Simulation summary

| compound | space group | method | result |
|---|---|---|---|
| Ti4NiIr3 | I4/mmm | r2SCAN meta-GGA | mean Bader charge (Ti) 1.48 e; mean Bader charge (Ni) -0.74 e; mean Bader charge (Ir) -1.73 e |
| Hf<sub>2</sub>ZnSi | P2<sub>1</sub>/m, no. 11 | r2SCAN meta-GGA | absorption of a small sphere in water (400 to 700 nm) 15 μm²/μm³; absorption of a small sphere in water (700 to 1350 nm) 7.5 μm²/μm³ |
| Co<sub>3</sub>Fe<sub>4</sub>(PO<sub>4</sub>)<sub>6</sub> | P-1, no. 2 | HSE06 hybrid DFT | computed band gap 2.8 eV |
| Ag<sub>2</sub>InF<sub>6</sub> | P2<sub>1</sub>/c, no. 14 | r2SCAN meta-GGA | site moments (Ag) 0.33 μB |
| Zr<sub>3</sub>BBi | Cmcm, no. 63 | r2SCAN meta-GGA | resistivity times mean free path along worst axis 26.5 ×10⁻¹⁶ Ω m² |
| CuMnIO<sub>6</sub> | P4<sub>2</sub>nm, no. 102 | r2SCAN meta-GGA | field gradient Vzz (Cu) -13.0 ×10²¹ V/m²; field gradient's asymmetry (Cu) 0.11; quadrupole coupling size (Cu) 69.3 MHz; highest NQR line (Cu) 34.7 MHz; field gradient Vzz (Mn) -3.69 ×10²¹ V/m²; field gradient's asymmetry (Mn) 0.72 |
| Ag2MgAlS4 | I-4 | HSE06 hybrid DFT | computed band gap 0.0 eV |
| Au4Al | Cmmm | r2SCAN meta-GGA | bulk modulus 128 GPa |